## B4 ZnO, +2.25% biaxial strain in the (0001) plane
PBEsol results
ε<sub>zz</sub> (z normal to the (0001) plane): -2.427 %

## GaBNP in P3m1, +1.2% biaxial strain in the (0001) plane
PBEsol results
ε<sub>zz</sub> (z normal to the (0001) plane): -0.268 %

## ScAuGe in P63mc, +0.5% biaxial strain in the (0001) plane
PBEsol results
ε<sub>zz</sub> (z normal to the (0001) plane): -0.373 %

## MgZnO2 in P-6m2, -2% biaxial strain in the (0001) plane
PBEsol results
ε<sub>zz</sub> (z normal to the (0001) plane): 1.949 %

## C in R-3m, No. 166, -1.5% biaxial strain in the (0001) plane
rev-vdW-DF2 results
ε<sub>zz</sub> (z normal to the (0001) plane): -0.393 %

## AlYN<sub>2</sub> in P3m1, No. 156, -2% biaxial strain in the (0001) plane
PBEsol results
ε<sub>zz</sub> (z normal to the (0001) plane): 2.061 %

## alpha-Mg<sub>3</sub>Sb<sub>2</sub>, -1.5% biaxial strain in the (0001) plane
r²SCAN results
ε<sub>zz</sub> (z normal to the (0001) plane): 0.761 %

## wurtzite InN in P6<sub>3</sub>mc, No. 186, -3% biaxial strain in the (0001) plane
PBEsol results
ε<sub>zz</sub> (z normal to the (0001) plane): 2.332 %

## hcp Re in P6<sub>3</sub>/mmc, No. 194, -2.4% biaxial strain in the (0001) plane
PBEsol results
ε<sub>zz</sub> (z normal to the (0001) plane): 1.563 %

## ZnSiN<sub>2</sub> in R3m, No. 160, -0.75% biaxial strain in the (0001) plane
PBE+D3(BJ) results
ε<sub>zz</sub> (z normal to the (0001) plane): 0.374 %

## InScN<sub>2</sub> in R3m, No. 160, +0.8% biaxial strain in the (0001) plane
PBEsol results
ε<sub>zz</sub> (z normal to the (0001) plane): -0.633 %

## hexagonal Na3Sb in P63/mmc, +2% biaxial strain in the (0001) plane
r²SCAN results
ε<sub>zz</sub> (z normal to the (0001) plane): -0.269 %